Calculated properties

MgCaRb2Sb2 in Ima2 by PET-MAD-S 1.6 (machine-learned potential) → heat of formation -0.87 eV atom⁻¹
MoCaBa2O6 in I4/m by SCAN+rVV10 → heat of formation -3.07 eV atom⁻¹
Ga2Al2NP3 in P3m1 by MS-B86bl → heat of formation -0.42 eV atom⁻¹
RuCaSrBaO6 in F-43m by MACE-MPA-0 (machine-learned potential) (remark: not the ground state) → heat of formation -2.30 eV atom⁻¹
AlAg5Mn in P4/mmm by SevenNet-l3i5 (machine-learned potential) (remark: doubtful: it relaxed to a cell whose proportions differ from the given one's by over 8%) → heat of formation 0.10 eV atom⁻¹
BaScAl2O6 in R-3 by r²SCAN → heat of formation -3.11 eV atom⁻¹
Ga5Al3Bi8 in R3m by GGA-PBEsol → heat of formation 0.08 eV atom⁻¹
Pb3MoS6Se2 in C2/m by PET-MAD-S 1.6 (machine-learned potential) → heat of formation -0.28 eV atom⁻¹
Co3Mn2Si in P-3m1 by rMS-RPBEl (remark: doubtful: it includes the strain energy of another functional's geometry) → heat of formation -0.42 eV atom⁻¹
AuC2N3 in Cmcm by r²SCAN (remark: doubtful) → heat of formation 0.36 eV atom⁻¹
CsPo in F-43m by r²SCAN+SOC (remark: doubtful: it includes the strain energy of another functional's geometry) → heat of formation -0.37 eV atom⁻¹
NiCoPd2Ge2 in P-4m2 by HSE (remark: doubtful: it includes the strain energy of another functional's geometry) → heat of formation -0.39 eV atom⁻¹
InAl2B2BiSb4 in Imm2 by GGA-PBEsol → heat of formation 0.27 eV atom⁻¹
GaCuNi2 in P4/mmm by WC → heat of formation -0.27 eV atom⁻¹
RuPbBaGe2 in I4mm by optB88-vdW → heat of formation -0.32 eV atom⁻¹
InPu2Ge in P4/mmm by r²SCAN (remark: not the ground state) → heat of formation -0.55 eV atom⁻¹
Ti2WO6 in P-31m by TM → heat of formation -2.63 eV atom⁻¹
LuPtC2 in P4/nmm by PET-OMat-S (machine-learned potential) → heat of formation -0.10 eV atom⁻¹
IrSbP in P2_1/c by SevenNet-0 (machine-learned potential) → heat of formation -0.51 eV atom⁻¹
Zn8HgMgSe6Te4 in C2 by HSE → heat of formation -0.74 eV atom⁻¹
SnSi6C3Ge4 in Cm by MS-B86bl (remark: doubtful: it includes the strain energy of another functional's geometry) → heat of formation 0.21 eV atom⁻¹
SnZrSSe3 in Cm by HSE06+D3(BJ) → heat of formation -0.98 eV atom⁻¹
Y3PdZn2 in P4/mmm by r²SCAN → heat of formation -0.59 eV atom⁻¹
Bi3Ag4Ca4Sb in I4mm by LDA → heat of formation -0.64 eV atom⁻¹
Nb4Ga3 in P6/mmm by PET-OMAD-S (machine-learned potential) → heat of formation -0.29 eV atom⁻¹
Sn7Si4C3 in R3m by r²SCAN → heat of formation 0.54 eV atom⁻¹
TaWCN in P3m1 by LDA (remark: doubtful: it includes the strain energy of another functional's geometry) → heat of formation -0.54 eV atom⁻¹
Bi2MgTe4 in R-3m by rev-vdW-DF2 → heat of formation -0.41 eV atom⁻¹
AuHf3 in P4/mmm by RPA@r²SCAN → heat of formation -0.27 eV atom⁻¹
K2Cs4SbP in P-6m2 by HSE → heat of formation -0.31 eV atom⁻¹
InHgPSe in R3m by PET-OMat-S (machine-learned potential) → heat of formation -0.22 eV atom⁻¹
NiLiNaKO2 in I-4m2 by r²SCAN → heat of formation -1.22 eV atom⁻¹